First-principles data

When Sc2IrCoGa4 (space group Amm2) is calculated with HSE06, the calculated band gap is 0.00 eV.

We ran r2SCAN on the (10-10) surface plane of Y2Fe3Al (space group P6_3/mmc) (8.9 Å film) and found that its calculated band gap is 0.00 eV.

When the (010) surface plane of Pd2Au3Sn2 (space group C2/m) (5.2 Å film) is calculated with HSE12s, the calculated band gap is 0.00 eV.

When Nb2Co5Ir (space group I4/mmm) is calculated with BEEF-vdW, the calculated band gap is 0.00 eV.

When the (11-20) surface of Ga3AlPSb3 (space group P3m1) (10.5 Å film) is calculated with r2SCAN, the calculated band gap is 1.08 eV.

When the (100) surface plane of MnAl3 (space group P4_2/mnm) (9.3 Å film) is calculated with HSE06, the calculated band gap is 0.00 eV. When bulk MnAl3 (phase not stated) is measured, the band gap is 0 eV (metallic, no gap).

We ran HSE06 on the (110) surface of Cs2KRhF6 (space group Fm-3m) (6.4 Å film) and found that its calculated band gap is 4.39 eV.

When Ag4SiGeS6 (space group Cm) is calculated with DD-r²SCANH, the calculated band gap is 2.09 eV.

We ran r2SCAN on the (110) surface of Hf4MnRh3 (space group P4/mmm) (9.1 Å film) and found that its calculated band gap is 0.00 eV.

When GaSiO3 (space group P-31m) is calculated with PBEsol+D3, the calculated band gap is 3.84 eV.

When the (010) surface plane of Ba5ZnIn2 (space group Pbam) (14.1 Å film) is calculated with SOGGA, the calculated band gap is 0.00 eV.

We ran HISS on the (001) surface plane of Sc2Te3 (space group Fddd) (12.2 Å film) and found that its calculated band gap is 1.62 eV.